Relaxed structures from a DFT study of Ta on Hf's site next to Y on Hf's site in HfO2 (P21/c)

They can include metastable forms and reference structures, such as a clean host or a free molecule. Learned potentials proposed many of the starting structures, and made any amorphous part.

A periodic cell (Hf46O96TaY, charge +1, net moment 1 μB), relaxed in HSE06:
144
Lattice="-4.2463 10.3485 -5.2284 4.2463 10.3485 5.2284 11.134 -5.1742 -5.2284" pbc="T T T"
Hf 7.777 7.562 -8.933
O 6.215 6.475 -8.004
O 6.617 3.833 -7.81
O 6.703 9.097 -7.717
O 8.526 1.704 -7.053
O 3.412 6.88 -7.044
O 8.642 6.997 -7.003
Hf 5.089 2.789 -6.762
Hf -0.006 7.984 -6.755
Hf 5.121 7.969 -6.744
Y 7.352 5.32 -6.359
Hf 7.34 0.211 -6.317
Hf 2.214 5.39 -6.319
Hf 2.211 10.564 -6.324
Hf 7.323 10.573 -6.323
O 9.111 9.447 -6.08
O 9.058 -0.881 -6.016
O 3.929 4.304 -6.029
O -1.195 9.475 -6.012
O 3.927 9.473 -6.024
O 9.185 4.251 -5.948
O 10.905 -3.845 -5.354
O 5.768 1.31 -5.351
O 10.859 6.556 -5.389
O 10.911 1.325 -5.339
O 0.638 6.508 -5.349
O 0.64 11.681 -5.337
O 5.77 11.69 -5.349
O 10.891 11.663 -5.332
O 5.761 6.559 -5.246
O 6.192 3.8 -5.079
O 1.122 9.022 -5.117
O 6.247 9.058 -5.11
O 8.098 0.908 -4.44
O 2.944 6.049 -4.428
O -2.18 11.228 -4.404
O 2.951 11.238 -4.439
O 8.085 11.189 -4.436
O 8.198 6.117 -4.303
Hf 9.793 -0.21 -4.138
Hf 9.938 4.882 -4.12
Hf 4.663 4.962 -4.134
Hf -0.463 10.138 -4.139
Hf 4.649 10.15 -4.147
Hf 9.808 10.133 -4.136
Hf 9.799 15.299 -4.149
Hf 12.064 2.342 -3.693
Hf 6.884 2.371 -3.7
Hf 1.776 7.549 -3.71
Hf 6.796 7.623 -3.651
Hf 12.041 7.554 -3.689
Hf 1.773 12.722 -3.702
Hf 6.892 12.717 -3.707
Hf 12.017 12.717 -3.7
O 8.619 8.567 -3.478
O 8.613 -1.691 -3.396
O 3.477 3.469 -3.399
O 8.583 3.558 -3.393
O 3.495 8.637 -3.407
O -1.653 8.65 -3.398
O -1.587 13.796 -3.368
O 3.471 13.827 -3.402
O 8.568 13.821 -3.421
O 5.329 1.257 -2.734
O 10.456 1.259 -2.722
O 0.216 6.424 -2.74
O 5.3 6.427 -2.686
O 10.492 6.405 -2.73
O 5.316 11.6 -2.729
O 10.448 11.568 -2.728
O 0.165 11.654 -2.709
O 5.338 16.784 -2.73
O 5.809 -1.251 -2.506
O 0.677 3.914 -2.496
O 5.797 3.921 -2.478
O 10.956 3.886 -2.495
O 0.678 9.114 -2.511
O 5.797 9.092 -2.496
O 10.917 9.077 -2.514
O 5.796 14.262 -2.504
O 0.637 14.241 -2.45
O 2.518 1.703 -1.816
O 7.653 1.712 -1.824
O 12.793 1.686 -1.81
O 2.503 6.895 -1.8
O 7.618 6.894 -1.809
O 12.781 6.885 -1.814
O 7.632 12.048 -1.829
O 2.517 12.054 -1.827
O 2.524 17.241 -1.81
Hf -0.889 2.799 -1.522
Hf 4.226 2.801 -1.523
Hf 9.349 2.816 -1.517
Hf -0.876 7.956 -1.535
Hf 4.208 7.973 -1.506
Hf 9.355 7.952 -1.533
Ta -0.895 13.183 -1.528
Hf 4.235 13.151 -1.528
Hf 1.332 0.212 -1.086
Hf 1.336 5.379 -1.09
Hf 6.45 5.39 -1.069
Hf 11.598 5.39 -1.076
Hf 1.339 10.57 -1.101
Hf 6.454 10.568 -1.077
Hf 1.354 15.752 -1.076
O 3.046 4.286 -0.777
O 8.163 4.295 -0.781
O 13.305 4.288 -0.799
O 3.055 9.496 -0.806
O 8.177 9.462 -0.826
O 3.043 14.636 -0.794
O 4.876 6.509 -0.092
O 10.01 6.503 -0.123
O 4.884 11.681 -0.111
O 0.246 3.84 0.127
O 10.481 3.847 0.109
O 5.363 3.851 0.141
O 0.348 9.007 0.135
O 5.359 9.02 0.115
O 10.494 9.009 0.106
O 0.21 14.161 0.082
O 5.365 14.191 0.112
O 0.245 19.359 0.093
O 2.085 6.021 0.808
O 7.202 6.059 0.807
O 12.333 6.058 0.791
O 2.047 11.218 0.797
O 7.21 11.229 0.786
O 2.077 16.387 0.797
Hf 3.809 4.974 1.091
Hf 8.917 4.965 1.092
Hf 3.79 10.139 1.089
Hf 8.926 10.131 1.073
Hf 3.802 15.307 1.085
Hf 6.025 7.558 1.533
Hf 11.155 7.552 1.53
Hf 6.02 12.719 1.529
O 2.634 8.62 1.818
O 7.738 8.646 1.816
O 2.605 13.819 1.821
O 4.467 6.42 2.513
O 4.444 11.605 2.495
O 4.933 9.097 2.726
Hf 3.369 7.975 3.705

A periodic cell (Hf46O96TaY), relaxed in HSE06:
144
Lattice="-4.2463 10.3485 -5.2284 4.2463 10.3485 5.2284 11.134 -5.1742 -5.2284" pbc="T T T"
Hf 7.782 7.561 -8.94
O 6.215 6.482 -8.011
O 6.618 3.84 -7.804
O 6.704 9.099 -7.727
O 8.526 1.712 -7.046
O 3.402 6.881 -7.048
O 8.652 6.999 -7.046
Hf 5.093 2.792 -6.758
Hf -0.007 7.982 -6.754
Hf 5.122 7.966 -6.746
Hf 7.346 0.214 -6.315
Hf 2.213 5.388 -6.319
Y 7.341 5.353 -6.317
Hf 2.217 10.557 -6.312
Hf 7.327 10.572 -6.327
O 9.108 9.439 -6.071
O 9.066 -0.88 -6.02
O 3.915 4.295 -6.027
O 9.17 4.266 -5.979
O -1.194 9.476 -6.017
O 3.934 9.465 -6.019
O 10.906 -3.841 -5.361
O 5.767 1.3 -5.351
O 10.873 6.584 -5.405
O 5.773 11.675 -5.351
O 10.905 1.335 -5.338
O 0.634 6.506 -5.349
O 5.694 6.557 -5.274
O 0.646 11.679 -5.336
O 10.897 11.681 -5.337
O 6.171 3.781 -5.08
O 1.118 9.017 -5.114
O 6.274 9.036 -5.119
O 8.1 11.221 -4.459
O 8.088 0.883 -4.432
O 2.934 6.038 -4.425
O -2.174 11.231 -4.419
O 2.958 11.222 -4.426
O 8.122 6.079 -4.334
Hf 9.796 -0.213 -4.137
Hf 9.788 4.945 -4.127
Hf 4.67 4.966 -4.135
Hf -0.462 10.137 -4.139
Hf 4.679 10.123 -4.142
Hf 9.807 10.137 -4.124
Hf 9.798 15.303 -4.144
Hf 6.885 2.363 -3.696
Hf 12.035 2.38 -3.7
Hf 1.777 7.545 -3.706
Hf 6.896 7.536 -3.693
Hf 12.032 7.553 -3.696
Hf 1.779 12.711 -3.703
Hf 6.896 12.715 -3.71
Hf 12.016 12.728 -3.696
O 8.611 -1.694 -3.403
O 3.478 3.471 -3.394
O 8.605 3.462 -3.399
O -1.647 8.646 -3.406
O 3.491 8.633 -3.413
O 8.614 8.661 -3.406
O -1.588 13.812 -3.381
O 3.473 13.821 -3.409
O 8.565 13.833 -3.413
O 5.322 1.255 -2.725
O 10.459 1.256 -2.723
O 0.214 6.425 -2.736
O 5.323 6.423 -2.695
O 10.479 6.434 -2.734
O 0.166 11.649 -2.717
O 5.319 11.604 -2.736
O 10.45 11.576 -2.726
O 5.33 16.783 -2.732
O 5.809 -1.254 -2.501
O 0.677 3.917 -2.497
O 5.801 3.916 -2.476
O 10.929 3.91 -2.491
O 0.679 9.112 -2.51
O 5.798 9.095 -2.499
O 10.947 9.087 -2.506
O 5.792 14.263 -2.502
O 0.634 14.241 -2.448
O 2.518 1.708 -1.814
O 7.642 1.703 -1.807
O 12.789 1.693 -1.822
O 2.514 6.891 -1.809
O 7.631 6.908 -1.782
O 12.784 6.878 -1.822
O 7.639 12.039 -1.835
O 2.513 12.055 -1.825
O 2.52 17.243 -1.808
Hf -0.889 2.8 -1.529
Hf 4.231 2.804 -1.521
Hf 9.351 2.805 -1.523
Hf -0.875 7.971 -1.525
Hf 4.232 7.978 -1.526
Hf 9.357 7.976 -1.529
Hf 4.231 13.147 -1.531
Ta -0.898 13.183 -1.534
Hf 1.332 0.214 -1.092
Hf 1.337 5.39 -1.088
Hf 6.459 5.395 -1.079
Hf 11.587 5.391 -1.088
Hf 1.327 10.564 -1.088
Hf 6.456 10.558 -1.088
Hf 1.346 15.754 -1.072
O 3.045 4.293 -0.781
O 8.17 4.3 -0.793
O 13.299 4.288 -0.796
O 3.054 9.488 -0.807
O 8.173 9.468 -0.793
O 3.042 14.64 -0.797
O 4.883 6.512 -0.1
O 10.013 6.5 -0.12
O 4.887 11.678 -0.12
O 0.25 3.846 0.121
O 10.481 3.841 0.113
O 5.361 3.85 0.141
O 0.311 9.035 0.135
O 5.362 9.019 0.116
O 10.494 9.008 0.109
O 0.212 14.182 0.09
O 5.359 14.188 0.112
O 0.245 19.37 0.095
O 2.082 6.048 0.8
O 7.199 6.05 0.812
O 12.334 6.06 0.787
O 2.058 11.228 0.791
O 7.208 11.232 0.792
O 2.074 16.389 0.801
Hf 3.803 4.984 1.084
Hf 8.919 4.962 1.089
Hf 3.789 10.139 1.08
Hf 8.923 10.133 1.081
Hf 3.799 15.308 1.086
Hf 11.154 7.547 1.527
Hf 6.026 7.555 1.531
Hf 6.024 12.722 1.527
O 2.621 8.637 1.819
O 7.736 8.644 1.821
O 2.607 13.817 1.816
O 4.464 6.423 2.508
O 4.449 11.605 2.489
O 4.929 9.095 2.723
Hf 3.359 7.98 3.702

A periodic cell (Hf46O96TaY, charge -1, net moment 1 μB), relaxed in HSE06:
144
Lattice="-4.2463 10.3485 -5.2284 4.2463 10.3485 5.2284 11.134 -5.1742 -5.2284" pbc="T T T"
Hf 7.785 7.541 -8.929
O 6.228 6.418 -7.94
O 6.716 3.922 -7.74
O 6.688 9.081 -7.725
O 8.534 1.68 -7.062
O 8.522 6.863 -7.053
O 3.386 6.88 -7.046
Hf 5.132 2.827 -6.752
Hf -0.014 7.973 -6.761
Hf 5.108 7.971 -6.752
Hf 7.343 0.219 -6.316
Hf 2.21 5.387 -6.306
Ta 7.317 5.413 -6.304
Hf 2.202 10.552 -6.314
Hf 7.342 10.564 -6.319
O 8.985 4.275 -6.141
O 9.053 -0.891 -6.022
O 3.908 4.284 -6.012
O -1.188 9.482 -6.045
O 3.923 9.464 -6.021
O 9.053 9.463 -6.023
O 10.966 6.575 -5.372
O 10.903 -3.843 -5.332
O 5.766 1.331 -5.35
O 10.874 1.318 -5.338
O 0.634 6.506 -5.343
O 5.664 6.512 -5.339
O 0.641 11.68 -5.344
O 5.77 11.672 -5.338
O 10.895 11.687 -5.343
O 6.249 3.847 -5.119
O 1.118 9.009 -5.124
O 6.241 9.023 -5.116
O 7.906 6.033 -4.497
O 8.066 0.843 -4.421
O 2.937 6.038 -4.417
O -2.165 11.219 -4.434
O 2.948 11.214 -4.42
O 8.086 11.23 -4.431
Hf 9.798 -0.22 -4.141
Hf 4.678 4.965 -4.149
Y 9.791 4.992 -4.141
Hf -0.45 10.131 -4.146
Hf 4.667 10.139 -4.143
Hf 9.801 10.136 -4.136
Hf 9.812 15.304 -4.135
Hf 6.901 2.362 -3.688
Hf 12.012 2.385 -3.705
Hf 1.769 7.548 -3.698
Hf 6.866 7.562 -3.706
Hf 12.044 7.556 -3.695
Hf 1.771 12.718 -3.701
Hf 6.904 12.724 -3.695
Hf 12.032 12.721 -3.701
O -1.611 8.606 -3.454
O 8.618 -1.725 -3.413
O 8.592 3.364 -3.375
O 3.489 3.461 -3.409
O 3.493 8.631 -3.415
O 8.622 8.616 -3.427
O -1.638 13.809 -3.418
O 3.486 13.813 -3.413
O 8.616 13.827 -3.4
O 5.311 1.245 -2.724
O 10.459 1.238 -2.722
O 0.206 6.429 -2.727
O 5.319 6.436 -2.716
O 10.519 6.506 -2.653
O 0.203 11.606 -2.741
O 5.331 11.611 -2.729
O 10.448 11.62 -2.732
O 5.32 16.776 -2.723
O 5.806 -1.262 -2.508
O 0.687 3.921 -2.496
O 5.8 3.92 -2.498
O 0.685 9.104 -2.529
O 5.797 9.104 -2.496
O 10.932 9.118 -2.501
O 0.676 14.265 -2.498
O 5.8 14.267 -2.489
O 10.978 3.873 -2.438
O 2.514 1.718 -1.809
O 7.624 1.687 -1.785
O 12.788 1.69 -1.822
O 2.512 6.896 -1.807
O 7.658 6.868 -1.838
O 12.824 6.86 -1.818
O 2.523 12.059 -1.822
O 7.652 12.065 -1.813
O 2.517 17.235 -1.818
Hf -0.883 2.803 -1.521
Hf 4.231 2.805 -1.528
Hf 9.352 2.794 -1.531
Hf -0.906 8.001 -1.532
Hf 4.23 7.98 -1.524
Hf 9.373 7.968 -1.531
Hf -0.891 13.153 -1.529
Hf 4.229 13.15 -1.526
Hf 1.336 0.212 -1.087
Hf 1.324 5.4 -1.082
Hf 6.462 5.39 -1.09
Hf 11.595 5.388 -1.083
Hf 1.332 10.559 -1.089
Hf 6.467 10.573 -1.086
Hf 1.33 15.737 -1.083
O 3.047 4.305 -0.8
O 8.176 4.298 -0.796
O 13.314 4.289 -0.785
O 3.07 9.491 -0.806
O 8.173 9.474 -0.806
O 3.047 14.645 -0.799
O 4.887 6.507 -0.112
O 10.012 6.498 -0.095
O 4.893 11.684 -0.113
O 0.302 8.973 0.047
O 0.242 3.842 0.118
O 5.361 3.845 0.115
O 10.487 3.845 0.139
O 5.371 9.016 0.116
O 10.487 9.007 0.11
O 0.242 14.224 0.124
O 5.357 14.192 0.12
O 0.248 19.368 0.111
O 2.073 6.055 0.797
O 7.203 6.055 0.792
O 12.342 6.053 0.801
O 2.087 11.222 0.804
O 7.203 11.224 0.802
O 2.079 16.396 0.79
Hf 3.786 4.963 1.083
Hf 8.921 4.957 1.09
Hf 3.795 10.134 1.087
Hf 8.922 10.132 1.079
Hf 3.796 15.315 1.09
Hf 6.019 7.546 1.526
Hf 11.145 7.539 1.528
Hf 6.023 12.726 1.531
O 2.615 8.634 1.812
O 7.738 8.635 1.809
O 2.62 13.822 1.824
O 4.451 6.426 2.498
O 4.459 11.602 2.501
O 4.928 9.09 2.728
Hf 3.35 7.974 3.697

A periodic cell (Hf46O96TaY, charge +1, net moment 1 μB), relaxed in DD-r2SCAN (22% exact exchange):
144
Lattice="-4.2408 10.328 -5.2028 4.2408 10.328 5.2028 11.0645 -5.164 -5.2028" pbc="T T T"
Hf 7.711 7.551 -8.891
O 6.152 6.463 -7.962
O 6.566 3.826 -7.779
O 6.654 9.082 -7.685
O 8.449 1.722 -7.001
O 3.359 6.888 -6.991
O 8.563 7.007 -6.949
Hf 5.047 2.78 -6.728
Hf -0.025 7.965 -6.722
Hf 5.077 7.95 -6.711
Hf 7.283 0.208 -6.287
Y 7.299 5.307 -6.336
Hf 2.184 5.376 -6.289
Hf 2.179 10.539 -6.293
Hf 7.268 10.549 -6.292
O 9.062 9.45 -6.068
O 9.011 -0.858 -6.007
O 3.909 4.318 -6.019
O -1.192 9.478 -6.001
O 3.903 9.475 -6.012
O 9.146 4.266 -5.938
O 10.783 6.544 -5.355
O 10.829 -3.836 -5.324
O 5.718 1.31 -5.319
O 10.835 1.323 -5.309
O 0.613 6.497 -5.318
O 10.816 11.641 -5.302
O 0.613 11.66 -5.305
O 5.718 11.668 -5.317
O 5.715 6.549 -5.217
O 6.155 3.791 -5.058
O 1.108 9.001 -5.097
O 6.206 9.039 -5.09
O 8.032 0.887 -4.401
O 2.903 6.016 -4.388
O 8.017 11.147 -4.396
O -2.199 11.183 -4.361
O 2.905 11.192 -4.396
O 8.132 6.079 -4.261
Hf 9.735 -0.206 -4.118
Hf 9.889 4.869 -4.101
Hf 4.63 4.955 -4.113
Hf -0.471 10.121 -4.118
Hf 4.614 10.134 -4.126
Hf 9.745 10.113 -4.115
Hf 9.739 15.272 -4.13
Hf 11.995 2.337 -3.675
Hf 6.839 2.37 -3.681
Hf 1.755 7.537 -3.693
Hf 11.968 7.542 -3.672
Hf 1.751 12.701 -3.683
Hf 6.845 12.695 -3.69
Hf 11.946 12.693 -3.684
Hf 6.749 7.617 -3.633
O 8.581 8.524 -3.481
O 8.573 -1.706 -3.398
O 3.465 3.442 -3.401
O 8.546 3.533 -3.392
O -1.639 8.609 -3.402
O 3.483 8.598 -3.409
O -1.576 13.747 -3.37
O 3.46 13.775 -3.406
O 8.53 13.773 -3.424
O 5.288 1.253 -2.715
O 10.39 1.255 -2.704
O 0.201 6.408 -2.723
O 5.261 6.413 -2.67
O 10.424 6.388 -2.713
O 10.381 11.543 -2.71
O 0.148 11.629 -2.689
O 5.274 11.576 -2.71
O 5.297 16.749 -2.712
O 5.778 -1.246 -2.499
O 0.672 3.907 -2.49
O 5.768 3.917 -2.471
O 10.906 3.878 -2.488
O 0.674 9.098 -2.505
O 5.765 9.08 -2.488
O 10.862 9.061 -2.507
O 5.767 14.237 -2.497
O 0.633 14.214 -2.445
O 2.485 1.722 -1.787
O 7.595 1.728 -1.796
O 12.711 1.703 -1.782
O 2.469 6.902 -1.771
O 7.558 6.906 -1.777
O 12.696 6.893 -1.787
O 7.572 12.047 -1.8
O 2.483 12.053 -1.797
O 2.489 17.23 -1.78
Hf -0.889 2.79 -1.515
Hf 4.204 2.792 -1.516
Hf 9.301 2.807 -1.509
Hf -0.874 7.935 -1.529
Hf 9.304 7.933 -1.526
Hf 4.184 7.955 -1.497
Hf 4.212 13.122 -1.52
Ta -0.894 13.152 -1.519
Hf 1.32 0.208 -1.081
Hf 1.324 5.363 -1.086
Hf 6.414 5.377 -1.063
Hf 11.535 5.376 -1.07
Hf 1.329 10.546 -1.097
Hf 6.418 10.545 -1.071
Hf 1.341 15.717 -1.072
O 3.044 4.298 -0.793
O 8.135 4.309 -0.795
O 13.252 4.301 -0.816
O 3.053 9.499 -0.821
O 8.149 9.467 -0.84
O 3.042 14.63 -0.811
O 4.845 6.498 -0.087
O 9.954 6.493 -0.116
O 4.852 11.661 -0.104
O 0.251 3.83 0.119
O 5.343 3.841 0.135
O 10.437 3.837 0.103
O 0.356 8.981 0.128
O 5.338 9 0.11
O 10.449 8.99 0.099
O 0.214 14.13 0.076
O 5.346 14.16 0.106
O 0.251 19.317 0.087
O 2.06 5.983 0.823
O 7.152 6.023 0.825
O 12.26 6.026 0.805
O 2.022 11.172 0.813
O 7.162 11.186 0.802
O 2.052 16.33 0.812
Hf 3.794 4.966 1.087
Hf 8.877 4.958 1.088
Hf 3.775 10.122 1.084
Hf 8.886 10.114 1.069
Hf 3.788 15.279 1.078
Hf 5.998 7.547 1.525
Hf 11.102 7.54 1.521
Hf 5.993 12.698 1.522
O 2.644 8.579 1.789
O 7.719 8.607 1.788
O 2.613 13.767 1.79
O 4.445 6.404 2.506
O 4.423 11.579 2.488
O 4.923 9.081 2.708
Hf 3.365 7.955 3.687

A periodic cell (Hf46O96TaY), relaxed in DD-r2SCAN (22% exact exchange):
144
Lattice="-4.2408 10.328 -5.2028 4.2408 10.328 5.2028 11.0645 -5.164 -5.2028" pbc="T T T"
Hf 7.716 7.55 -8.896
O 6.152 6.47 -7.967
O 6.568 3.833 -7.771
O 6.655 9.083 -7.695
O 8.448 1.732 -6.991
O 3.349 6.889 -6.994
O 8.572 7.009 -6.991
Hf 5.051 2.783 -6.724
Hf 5.078 7.948 -6.713
Hf -0.025 7.963 -6.72
Hf 7.29 0.211 -6.285
Y 7.286 5.34 -6.288
Hf 2.182 5.374 -6.288
Hf 2.185 10.533 -6.281
Hf 7.273 10.547 -6.296
O 9.061 9.442 -6.059
O 9.018 -0.856 -6.01
O 3.894 4.308 -6.016
O 9.133 4.288 -5.973
O -1.191 9.479 -6.006
O 3.91 9.468 -6.008
O 10.798 6.572 -5.369
O 10.831 -3.832 -5.329
O 5.716 1.299 -5.319
O 10.829 1.333 -5.307
O 0.608 6.495 -5.317
O 0.619 11.658 -5.303
O 5.722 11.654 -5.319
O 10.822 11.659 -5.307
O 5.643 6.548 -5.244
O 6.131 3.769 -5.059
O 1.104 8.996 -5.094
O 6.234 9.016 -5.099
O 8.02 0.859 -4.392
O 2.892 6.005 -4.384
O -2.192 11.186 -4.375
O 2.914 11.178 -4.384
O 8.034 11.18 -4.419
O 8.053 6.043 -4.289
Hf 9.738 -0.209 -4.117
Hf 9.732 4.939 -4.107
Hf 4.636 4.959 -4.114
Hf -0.47 10.12 -4.118
Hf 4.645 10.107 -4.121
Hf 9.748 10.12 -4.104
Hf 9.74 15.276 -4.124
Hf 6.839 2.361 -3.678
Hf 11.964 2.377 -3.681
Hf 1.756 7.533 -3.688
Hf 6.848 7.525 -3.674
Hf 11.961 7.541 -3.678
Hf 1.757 12.69 -3.684
Hf 6.848 12.694 -3.692
Hf 11.945 12.705 -3.679
O 8.572 -1.71 -3.405
O 3.465 3.444 -3.395
O 8.57 3.432 -3.403
O -1.631 8.604 -3.41
O 3.479 8.594 -3.414
O 8.576 8.623 -3.407
O -1.576 13.763 -3.382
O 3.462 13.771 -3.412
O 8.527 13.784 -3.415
O 5.282 1.25 -2.706
O 10.393 1.252 -2.704
O 0.199 6.41 -2.718
O 5.282 6.408 -2.677
O 10.413 6.42 -2.715
O 0.149 11.625 -2.696
O 5.278 11.578 -2.716
O 10.384 11.552 -2.707
O 5.289 16.747 -2.713
O 5.779 -1.249 -2.494
O 0.673 3.912 -2.49
O 5.772 3.91 -2.469
O 10.876 3.905 -2.484
O 0.676 9.096 -2.504
O 5.769 9.079 -2.491
O 10.892 9.072 -2.499
O 5.763 14.237 -2.495
O 0.632 14.215 -2.443
O 2.484 1.727 -1.785
O 7.584 1.721 -1.778
O 12.707 1.711 -1.794
O 2.481 6.899 -1.781
O 7.572 6.917 -1.753
O 12.701 6.885 -1.795
O 7.58 12.036 -1.807
O 2.48 12.053 -1.796
O 2.486 17.23 -1.779
Hf -0.888 2.791 -1.521
Hf 4.208 2.795 -1.513
Hf 9.302 2.796 -1.516
Hf -0.873 7.952 -1.517
Hf 4.208 7.959 -1.517
Hf 9.308 7.957 -1.521
Hf 4.208 13.117 -1.523
Ta -0.895 13.153 -1.525
Hf 1.32 0.21 -1.086
Hf 1.325 5.376 -1.083
Hf 6.422 5.381 -1.074
Hf 11.525 5.377 -1.083
Hf 1.316 10.539 -1.082
Hf 6.419 10.534 -1.082
Hf 1.335 15.719 -1.068
O 3.042 4.305 -0.796
O 8.144 4.314 -0.81
O 13.246 4.3 -0.811
O 3.05 9.49 -0.821
O 8.145 9.471 -0.807
O 3.04 14.633 -0.813
O 4.852 6.501 -0.095
O 9.956 6.489 -0.114
O 4.856 11.657 -0.113
O 0.255 3.836 0.114
O 5.342 3.84 0.135
O 10.437 3.831 0.107
O 0.317 9.01 0.129
O 5.341 8.999 0.11
O 10.449 8.988 0.103
O 0.217 14.15 0.084
O 5.339 14.157 0.107
O 0.251 19.329 0.09
O 2.058 6.013 0.816
O 7.15 6.015 0.828
O 12.261 6.028 0.802
O 2.035 11.184 0.807
O 7.159 11.188 0.808
O 2.05 16.332 0.817
Hf 3.788 4.977 1.079
Hf 8.88 4.956 1.083
Hf 3.775 10.122 1.076
Hf 8.884 10.116 1.076
Hf 3.785 15.28 1.081
Hf 5.999 7.543 1.523
Hf 11.101 7.536 1.519
Hf 5.997 12.699 1.52
O 2.629 8.597 1.792
O 7.718 8.605 1.794
O 2.615 13.767 1.788
O 4.443 6.408 2.501
O 4.427 11.58 2.483
O 4.919 9.08 2.705
Hf 3.355 7.961 3.684

A periodic cell (Hf46O96TaY, charge -1, net moment 1 μB), relaxed in DD-r2SCAN (22% exact exchange):
144
Lattice="-4.2408 10.328 -5.2028 4.2408 10.328 5.2028 11.0645 -5.164 -5.2028" pbc="T T T"
Hf 7.72 7.53 -8.885
O 6.168 6.404 -7.896
O 6.663 3.917 -7.706
O 6.639 9.066 -7.693
O 8.459 1.697 -7.008
O 3.334 6.888 -6.993
O 8.448 6.872 -7.002
Hf 5.088 2.816 -6.719
Hf -0.031 7.955 -6.727
Hf 5.065 7.954 -6.72
Hf 7.287 0.215 -6.285
Hf 2.18 5.373 -6.276
Ta 7.263 5.399 -6.272
Hf 2.171 10.529 -6.283
Hf 7.287 10.539 -6.288
O 8.941 4.284 -6.129
O 9.007 -0.868 -6.011
O 3.886 4.296 -6.002
O -1.184 9.484 -6.034
O 3.902 9.468 -6.012
O 9.006 9.465 -6.011
O 10.829 -3.833 -5.301
O 5.716 1.329 -5.318
O 10.8 1.317 -5.307
O 0.611 6.496 -5.311
O 5.615 6.507 -5.308
O 10.893 6.565 -5.342
O 0.616 11.659 -5.312
O 5.72 11.652 -5.306
O 10.821 11.665 -5.311
O 6.207 3.834 -5.098
O 1.104 8.989 -5.104
O 6.203 9.004 -5.096
O 7.836 5.998 -4.455
O 7.997 0.817 -4.378
O 2.896 6.005 -4.376
O -2.181 11.176 -4.394
O 2.905 11.169 -4.378
O 8.019 11.187 -4.391
Hf 9.74 -0.216 -4.12
Hf 4.645 4.958 -4.128
Y 9.732 4.985 -4.118
Hf -0.459 10.114 -4.125
Hf 4.634 10.123 -4.121
Hf 9.743 10.119 -4.115
Hf 9.754 15.277 -4.114
Hf 6.854 2.361 -3.671
Hf 11.942 2.383 -3.687
Hf 1.749 7.536 -3.681
Hf 11.973 7.544 -3.677
Hf 6.821 7.551 -3.688
Hf 1.751 12.696 -3.684
Hf 6.858 12.702 -3.677
Hf 11.962 12.699 -3.683
O -1.598 8.568 -3.456
O 8.581 -1.744 -3.416
O 8.559 3.329 -3.379
O 3.478 3.433 -3.411
O 3.482 8.592 -3.418
O 8.585 8.578 -3.429
O -1.624 13.762 -3.42
O 3.475 13.763 -3.416
O 8.579 13.778 -3.402
O 5.271 1.24 -2.705
O 10.395 1.232 -2.703
O 0.192 6.414 -2.709
O 5.278 6.421 -2.697
O 0.189 11.581 -2.723
O 5.291 11.585 -2.71
O 10.383 11.594 -2.713
O 5.28 16.74 -2.705
O 10.456 6.492 -2.634
O 5.777 -1.257 -2.5
O 0.684 3.916 -2.489
O 5.772 3.914 -2.491
O 0.681 9.088 -2.521
O 5.768 9.088 -2.489
O 10.879 9.101 -2.494
O 0.673 14.239 -2.492
O 5.771 14.241 -2.483
O 10.925 3.867 -2.43
O 2.482 1.736 -1.782
O 7.563 1.71 -1.753
O 12.708 1.706 -1.795
O 2.48 6.903 -1.781
O 7.6 6.876 -1.81
O 12.743 6.868 -1.789
O 2.492 12.057 -1.795
O 7.594 12.061 -1.786
O 2.485 17.223 -1.79
Hf -0.879 2.794 -1.513
Hf 4.208 2.796 -1.52
Hf 9.303 2.784 -1.522
Hf 9.324 7.949 -1.522
Hf -0.901 7.98 -1.524
Hf 4.206 7.961 -1.515
Hf -0.888 13.125 -1.522
Hf 4.207 13.121 -1.518
Hf 1.326 0.209 -1.082
Hf 1.314 5.386 -1.077
Hf 6.426 5.377 -1.085
Hf 11.535 5.374 -1.077
Hf 1.322 10.536 -1.085
Hf 6.43 10.548 -1.081
Hf 1.32 15.703 -1.078
O 3.046 4.317 -0.815
O 8.15 4.313 -0.813
O 13.262 4.301 -0.799
O 3.068 9.493 -0.821
O 8.145 9.476 -0.82
O 3.046 14.638 -0.814
O 4.857 6.496 -0.106
O 9.956 6.488 -0.089
O 4.862 11.663 -0.107
O 0.309 8.952 0.043
O 0.249 3.833 0.112
O 5.343 3.835 0.109
O 10.443 3.836 0.133
O 5.352 8.996 0.111
O 10.442 8.986 0.104
O 0.248 14.194 0.118
O 5.338 14.161 0.114
O 0.255 19.327 0.106
O 2.053 6.023 0.811
O 7.156 6.021 0.807
O 12.269 6.019 0.816
O 2.064 11.178 0.819
O 7.156 11.18 0.816
O 2.057 16.343 0.805
Hf 3.774 4.956 1.078
Hf 8.883 4.951 1.085
Hf 3.781 10.117 1.083
Hf 8.883 10.115 1.074
Hf 3.782 15.288 1.085
Hf 5.993 7.535 1.518
Hf 11.093 7.528 1.52
Hf 5.997 12.704 1.523
O 2.623 8.596 1.785
O 7.72 8.597 1.782
O 2.629 13.773 1.796
O 4.431 6.412 2.491
O 4.438 11.577 2.494
O 4.919 9.074 2.71
Hf 3.347 7.955 3.68
